Simulation summary

Calculations on BaFeO6Te (P312) with PBEsol yield a bulk modulus of 102 GPa.